Q: What does PBEsol give for BaSrVO4 (No. 63)?
A: The density of states N(E) averaged over approximately EF ± 0.4 eV is 0.322 states/eV per atom, the near-EF spin polarization is 69.90 %, the largest local spin magnetic moment μ_spin is 0.716 μ_B and the energy of mixing ΔE_mix (reference states: Sr2VO4 and Ba2VO4, both in space group I4/mmm) is 14.40 meV/atom.

Q: What does SCAN+rVV10 give for Ti4NbGa3 (No. 139)?
A: The density of states N(E) averaged over approximately EF ± 0.4 eV is 0.555 states/eV per atom.

Task: estimate the PBEsol result for the Co_Al defect (site 1 of 2) in Sc9Al3O2 (No. 164) (16.7% Co-doped).
Answer: density of states N(E) averaged over approximately EF ± 0.4 eV 0.834 states/eV per atom, near-EF spin polarization -0.76 % and M_tot per cell 0.436 μ_B

Task: estimate the LDA result for Si8C2Sn5Ge (Amm2).
Answer: density of states N(E) averaged over approximately EF ± 0.4 eV 0.190 states/eV per atom

Q: What does LDA give for the Si_Sn defect in NpIrSn (No. 189) (1 out of 9)?
A: The density of states N(E) averaged over approximately EF ± 0.4 eV is 2.180 states/eV per atom, the near-EF spin polarization is 82.79 %, the M_tot per cell is 29.86 μ_B and the largest local spin magnetic moment μ_spin is 3.239 μ_B.

Task: estimate the r2SCAN result for the S_O defect in Ba3Ta4O12 (No. 229) (8.33% S-doped).
Answer: density of states N(E) averaged over approximately EF ± 0.4 eV 0.208 states/eV per atom

Q: What does r²SCAN+D4 give for a neutral Ag vacancy in Ag4Cu (C2/m) (30-atom cell)?
A: The density of states N(E) averaged over approximately EF ± 0.4 eV is 0.266 states/eV per atom.

Task: estimate the r2SCAN result for the neutral V_Fe defect in Fe2GaAl (No. 225) (calculated in a cell of 32 atoms).
Answer: density of states N(E) averaged over approximately EF ± 0.4 eV 0.741 states/eV per atom, near-EF spin polarization -54.13 % and M_tot per cell 32.16 μ_B

Q: What does optB88-vdW give for Ti3Ag4 (No. 139)?
A: The density of states N(E) averaged over approximately EF ± 0.4 eV is 0.698 states/eV per atom, the near-EF spin polarization is 8.23 % and the largest local spin magnetic moment μ_spin is 0.652 μ_B.

Q: What does r²SCAN-L give for the Bi_Sb defect (4-fold site) in LaCuPdSb2 (No. 67) (1 out of 12)?
A: The density of states N(E) averaged over approximately EF ± 0.4 eV is 0.411 states/eV per atom.

Q: What does MS0 give for the neutral O_i defect in NbPd14Al (No. 123) (calculated in a cell of 32 atoms)?
A: The density of states N(E) averaged over approximately EF ± 0.4 eV is 0.919 states/eV per atom.

Q: What does PBEsol give for Hf3ZrSe6 (No. 148)?
A: The density of states N(E) averaged over approximately EF ± 0.4 eV is 0.449 states/eV per atom and the energy of mixing ΔE_mix (reference states: Hf2Se3 and Zr2Se3, both in space group R-3) is 1.981 meV/atom.

Task: estimate the SG4 result for Ba2SrPd4Sn3 (P-4m2).
Answer: density of states N(E) averaged over approximately EF ± 0.4 eV 0.625 states/eV per atom

Q: What does r²SCAN+SOC give for the In_Pd defect in PdCo3SiGe3 (No. 8) (1 out of 4)?
A: The density of states N(E) averaged over approximately EF ± 0.4 eV is 0.518 states/eV per atom.

Task: estimate the PBEsol result for Y substituting for Ca in Ca2Pd3Ag (R-3m) (12.5% Y).
Answer: density of states N(E) averaged over approximately EF ± 0.4 eV 0.429 states/eV per atom

Task: estimate the WC result for a neutral P-on-Al antisite in In3AlN2P2 (Pmm2) (32-atom cell).
Answer: density of states N(E) averaged over approximately EF ± 0.4 eV 0.097 states/eV per atom

Q: What does HSE06 give for a neutral Zn-on-Y antisite (14-fold site) in Y5Zn2Bi (I4/mcm) (32-atom cell)?
A: The density of states N(E) averaged over approximately EF ± 0.4 eV is 0.549 states/eV per atom.

Q: What does HSE06 give for the neutral V_Ag defect in Ag2Cu7 (No. 162) (calculated in a cell of 27 atoms)?
A: The density of states N(E) averaged over approximately EF ± 0.4 eV is 0.236 states/eV per atom.

Task: estimate the HSE06 result for Li substituting for Nb in Nb3Te (Pm-3n) (1 in 24).
Answer: density of states N(E) averaged over approximately EF ± 0.4 eV 0.429 states/eV per atom

Task: estimate the vdW-DF2 result for the Fe_Ru defect in Ca2RuNiGe2 (No. 115) (1 out of 4).
Answer: density of states N(E) averaged over approximately EF ± 0.4 eV 0.669 states/eV per atom, near-EF spin polarization 1.99 %, M_tot per cell 2.082 μ_B and largest local spin magnetic moment μ_spin 2.123 μ_B

Q: What does r2SCAN give for TaW7 (No. 200) (remark: doubtful)?
A: The density of states N(E) averaged over approximately EF ± 0.4 eV is 0.465 states/eV per atom.

Task: estimate the HSE06 result for a neutral Pt-on-Zn antisite in ScPt2Zn (I4/mmm) (32-atom cell).
Answer: density of states N(E) averaged over approximately EF ± 0.4 eV 0.230 states/eV per atom

Task: estimate the r2SCAN result for the Fe_Pt defect (site 7 of 7) in Pt7NiSi8 (No. 6) (1 out of 14).
Answer: density of states N(E) averaged over approximately EF ± 0.4 eV 0.236 states/eV per atom

Q: What does rev-vdW-DF2 give for TiSiNbGe3 (No. 5)?
A: The density of states N(E) averaged over approximately EF ± 0.4 eV is 0.346 states/eV per atom.